Calculated properties

At the band alignment (HSE06, as a correction to r2SCAN) level, a (001) slab of monoclinic gallium niobate (GaNbO4) [#12] shows a barrier for electrons from cubic SiC by HSE06 of 1.35 eV, a barrier for holes from cubic SiC by HSE06 of 1.64 eV and a limiting barrier from cubic SiC by HSE06 at the most stable face of 1.35 eV.

According to band alignment (HSE06, as a correction to r2SCAN), a (100) slab of triclinic neodymium disilicate (Nd2Si2O7) [#2] (against: SiC) (remark: about 0.3 eV less on a face of like energy; 4f levels left out) has a barrier for electrons from cubic SiC by HSE06 of 2.55 eV.

At the band alignment (HSE06, as a correction to r2SCAN) level, a (001) slab of monoclinic aluminum tantalate (AlTaO4) [#12] (remark: about 0.4 eV less on a face of like energy) shows a barrier for electrons from cubic SiC by HSE06 of 1.81 eV.

According to band alignment (HSE06, as a correction to r2SCAN), a (010) slab of M'-yttrium tantalate [#13] (against: SiC) has a barrier for electrons from cubic SiC by HSE06 of 1.44 eV, a barrier for holes from cubic SiC by HSE06 of 2.10 eV and a limiting barrier from cubic SiC by HSE06 at the most stable face of 1.44 eV.

According to band alignment (HSE06, as a correction to r2SCAN), a (01-12) slab of rhombohedral NdSc(BO3)2 [#148] (against: SiC) (remark: 4f levels left out) has a barrier for electrons from cubic SiC by HSE06 of 2.02 eV, a barrier for holes from cubic SiC by HSE06 of 2.22 eV and a limiting barrier from cubic SiC by HSE06 at the most stable face of 2.02 eV.

According to band alignment (HSE06, as a correction to r2SCAN), a (100) slab of monoclinic gadolinium tantalate (GdTaO4) [#14] (remark: about 1.4 eV less on a face of like energy) has a barrier for electrons from cubic SiC by HSE06 of 3.02 eV.

At the band alignment (HSE06, as a correction to r2SCAN) level, a (10-10) slab of trigonal STGS (Sr3Ga3TaSi2O14) [#150] (against: SiC) shows a barrier for electrons from cubic SiC by HSE06 of 2.11 eV, a barrier for holes from cubic SiC by HSE06 of 1.46 eV and a limiting barrier from cubic SiC by HSE06 at the most stable face of 1.46 eV.